First-principles data

Cl-transfer step from adsorbed BCl₃ to the Mo(110) surface, BCl₃* → BCl₂* + Cl*; rev-vdW-DF2; Cl–B distance in the transition state, breaking bond: 2.14 Å; magnitude of the imaginary vibrational wavenumber at the saddle point, slab kept rigid: 212 cm⁻¹; net Bader charge of the adsorbate at the transition state: -0.97 e; ZPE correction to Ea,fwd: -0.02 eV
Cl-transfer step from adsorbed BHCl₂ to the Co(0001) surface, BHCl₂* → BHCl* + Cl*; rev-vdW-DF2; Cl–B distance in the transition state, breaking bond: 2.10 Å; magnitude of the imaginary vibrational wavenumber at the saddle point, slab kept rigid: 133 cm⁻¹; net Bader charge of the adsorbate at the transition state: -0.58 e; ZPE correction to Ea,fwd: -0.02 eV